Compound	System	Method	Remark	Result
H transfer from EtCp* to the Co(0001) surface to form cyclo[C(CHCH3)CHCHCHCH]* and H*	-	r2SCAN+rVV10//rev-vdW-DF2	not checked against measurements	ΔrE for separately adsorbed species -0.10 eV
amorphous indium gallium zinc oxide with an atomic ratio of In:Ga:Zn = 3:1:2	In atom (neighbours O at 2.07, 2.14, 2.28 and 2.29 Å; nearest metal In at 2.98 Å; 1.96 Å from the defect) with the most spin in its sphere at an O vacancy (charge +1; the missing O was bonded to 3 In and 1 Ga; nearest metals In at 2.0 Å, In at 2.2 Å, In at 2.3 Å, Ga at 2.9 Å and Zn at 3.2 Å)	LAK on r2SCAN geometries	a learned potential made the glass; this form is never the stable one in HSE06	s-channel spin population in the atom's projector augmented-wave sphere 0.089 electrons; np↑ − np↓ within the atomic PAW sphere 0.072 electrons; spin-up minus spin-down d occupation in the atom's PAW sphere 0.002 electrons